hexagonal ordered Hf$_{0.5}$Ti$_{0.5}$N (P$\bar{6}$m2)
functional: DFT (PBEsol)
formation energy: -1.8 eV per atom